Computed values

Compound & Symmetry & Functional & Remark & Formation energy [eV atom⁻¹] \\
\hline
Zr$_{4}$Sr$_{3}$BaO$_{12}$ & P$\bar{4}$2m & DFT-PBEsol & - & -3.41 \\
Ti$_{3}$GeSi$_{5}$ & I4mm & DFT-PBEsol & - & -0.44 \\
MnLiNaS$_{2}$ & Cm & DFT (LDA) & doubtful: it includes the strain energy of another functional's geometry & -0.94 \\
HfSi$_{5}$N$_{8}$ & F$\bar{4}$3m & SevenNet-0+D3(BJ) (machine-learned potential) & - & -1.11 \\
Ag$_{4}$Mo & I4/m & MACE-MPA-0 (machine-learned potential) & - & 0.50 \\
Ni$_{3}$GeTe$_{2}$ & P6$_{3}$/mmc & PET-OMat-S (machine-learned potential) & doubtful: it includes the strain energy of another functional's geometry & -0.27 \\
CuPdPtV & F$\bar{4}$3m & MACE-MPA-0 (machine-learned potential) & - & -0.22 \\
MoHf$_{4}$ & R$\bar{3}$m & vdW-DF-cx & doubtful: it includes the strain energy of another functional's geometry & 0.02 \\
Bi$_{4}$Sc$_{5}$S & Immm & PET-MAD-S 1.6 (machine-learned potential) & - & -1.07 \\
HfTiF6 & Fm-3m & DFT-r2SCAN & - & -3.75 \\
CaP$_{2}$GeO$_{6}$ & R$\bar{3}$ & MACE-MPA-0 (machine-learned potential) & doubtful: it relaxed to a cell whose proportions differ from the given one's by over 8% & -2.00 \\
stillwellite-type strontium borophosphate & P3$_{2}$21 & MACE-MPA-0 (machine-learned potential) & - & -2.86 \\